Formula & Symmetry & Case & Theory & Remark & Result \\
\hline
WNi$_3$ (0001) surface & P6$_3$/mmc & 6.3 Å film & DFT-LDA & - & density of electronic states g(E) within roughly 0.2 eV on either side of the Fermi level 0.722 states/eV per atom \\
Sb2Se3 & - & sheet & GGA-PBEsol & - & ionization potential 5.0 eV \\
Ga4AlAs5 & I-4 & Pb substituting for Al, 1 in 4 & r2SCAN meta-GGA & - & cell parameter a 9.029 Å; c 5.721 Å; ⟨d$_{NN}$⟩ (dopant site, 4-fold coordination) 2.732 Å; relative change in mean atomic volume 2.473 % \\
Ta$_2$NbW$_5$ & Pmm2 & W$_{Ta}^{0}$ center (12-fold site), 32-atom cell & r2SCAN+SOC & - & density of electronic states g(E) within roughly 0.4 eV on either side of the Fermi level 0.717 states/eV per atom \\
YCoGa (10$\bar{1}$0) surface & P$\bar{6}$2m & 11.9 Å film & SOGGA & - & density of electronic states g(E) within roughly 0.2 eV on either side of the Fermi level 0.888 states/eV per atom \\
Ba$_3$RuSb$_2$O$_6$ & P$\bar{3}$m1 & - & r2SCAN meta-GGA & - & cell parameter a 5.814 Å; c 6.996 Å; mass density 6.913 g/cc; average nearest-neighbour interatomic distance 2.232 Å; average bond length from Ba to its 6 closest atoms 2.839 Å \\
Fe$_4$Co$_2$SiGe & P$\bar{4}$m2 & - & HSE06 hybrid DFT & - & net magnetization 1.7 μ_B/atom \\
Pd$_3$Sb$_2$ (010) surface & Ibam & 5.4 Å film & HSEsol & - & calculated band gap 0.0 eV \\
Sr$_4$Ca$_2$SnGeTe$_8$ & C2/m & - & vdW-DF & doubtful: it includes the strain energy of another functional's geometry & formation energy from the elements -1.4 eV atom⁻¹ \\
MgZr$_2$Pd$_9$ & P4/mmm & Mg$_{Pd}^{0}$ center (site 2 of 4), 24-atom cell, from the pure elements & GGA-PBEsol & - & E$_f$ 0.4 eV \\
KBaHgSb & F$\bar{4}$3m & Ba$_{K}^{0}$ center, 32-atom cell & r2SCAN meta-GGA & - & average nearest-neighbor outward relaxation at the defect site -0.012 Å; maximum host-atom displacement 0.060 Å \\
V2Te3 & - & Bi substituting for Te (site 1 of 3) in a sheet, 8.33% Bi & BEEF-vdW & doubtful & E$_{vac}$ − E$_F$ 4.7 eV \\
Ru4FeGa5 & P4/mmm & (110) surface, 8.4 Å film & HSE03 & - & density of electronic states g(E) within roughly 0.2 eV on either side of the Fermi level 0.465 states/eV per atom; spin polarization near the Fermi level -23.50 %; largest local spin magnetic moment μ$_{spin}$ 3.052 μB \\
In2MnNiO6 & P21/c & (010) surface, 8.0 Å film & HSE06 hybrid DFT & - & net magnetization 0.5 μ_B/atom \\
Ba$_2$ZnGa$_4$Si$_3$ & P$\bar{4}$m2 & V$_{Si}^{0}$ center (5-fold site), 30-atom cell, from the pure elements & vdW-DF2 & doubtful: it includes the strain energy of another functional's geometry & E$_f$ 0.1 eV \\
CsSbF4 & C2 & - & HSE06 hybrid DFT & - & calculated widest band gap in the vicinity of the Fermi level 5.709 eV; calculated ε(lowest unoccupied) − ε(highest occupied) 5.709 eV \\
Ag2CuSn & Pmmn & (100) surface, 9.2 Å film & PET-OMat-S (machine-learned potential) & - & surface energy 0.6 J/m2 \\
iron(II) fluoride (FeF$_2$) & - & thin (001)-oriented layer, about 10 Å thick, with Cl for the outermost F & HSE06 hybrid DFT & - & largest local spin magnetic moment μ$_{spin}$ 3.639 μB \\
layered perovskite distrontium ruthenate (100) surface & - & 3.8 Å film & HISS+SOC & - & ionization potential 4.2 eV \\
Ba2Sc2Cu2Te3Se3 & Cm & - & MACE-MPA-0 (machine-learned potential) & - & transverse sound velocity v$_t$ of the polycrystalline aggregate 1.944 km/s; Debye temperature derived from elastic moduli 213.0 K \\
GaAlP$_2$ & P3m1 & In$_{Al}$ center (site 3 of 4), 1 in 16 & GGA-PBEsol & - & substitution energy 0.9 eV \\
CaMnCl4 & P2/m & 2D sheet, layer number N = 1 & DFT-LDA & - & net magnetization 0.8 μ_B/atom \\
BaLaNO & Pmc2$_1$ & - & HSE06 hybrid DFT & - & calculated widest band gap in the vicinity of the Fermi level 2.034 eV; calculated ε(lowest unoccupied) − ε(highest occupied) 2.034 eV \\
IrNi$_5$ & Amm2 & - & HSE06 hybrid DFT & - & density of electronic states g(E) within roughly 0.2 eV on either side of the Fermi level 0.325 states/eV per atom; spin polarization near the Fermi level -10.74 %; largest local spin magnetic moment μ$_{spin}$ 1.178 μB \\
Zr$_3$AgZn$_2$ & P4/mmm & Nb$_{Zr}$ center (13-fold site), 1 in 12 & MS-PBEl & - & density of electronic states g(E) within roughly 0.4 eV on either side of the Fermi level 0.871 states/eV per atom \\
L12 TaCo$_3$ & - & Re$_{Ta}$ center, 1 in 8 & r2SCAN meta-GGA & - & density of electronic states g(E) within roughly 0.4 eV on either side of the Fermi level 0.799 states/eV per atom \\
ScInS3 & Cc & Cl substituting for S (next to 2 In and 1 Sc), 1 in 18 & r2SCAN+D3(BJ) & - & cell parameter a 3.855 Å; lattice parameter b 18.88 Å; c 6.402 Å; ⟨d$_{NN}$⟩ (dopant site, 3-fold coordination) 2.651 Å; relative change in mean atomic volume 0.211 % \\
MgAu$_2$Bi & P4/mmm & V$_{Bi}^{0}$ center, 32-atom cell & MS0 & - & density of electronic states g(E) within roughly 0.4 eV on either side of the Fermi level 0.346 states/eV per atom \\
Ga2AlB2P5 & Cm & - & r2SCAN+D4 & - & formation energy from the elements -0.4 eV atom⁻¹ \\
Nb$_2$Mn$_3$Pt & R$\bar{3}$m & Mn$_{Pt}^{0}$ center, 24-atom cell & GGA-PBEsol & - & density of electronic states g(E) within roughly 0.4 eV on either side of the Fermi level 1.204 states/eV per atom; spin polarization near the Fermi level -0.77 %; largest local spin magnetic moment μ$_{spin}$ 1.149 μB \\
MnFeBr4 & R-3m & - & r2SCAN meta-GGA & - & density of electronic states g(E) within roughly 0.4 eV on either side of the Fermi level 0.375 states/eV per atom; spin polarization near the Fermi level -99.99 %; largest local spin magnetic moment μ$_{spin}$ 4.598 μB \\
WRu$_3$ (100) surface & I4/mmm & 7.6 Å film & r2SCAN meta-GGA & - & density of electronic states g(E) within roughly 0.2 eV on either side of the Fermi level 1.016 states/eV per atom \\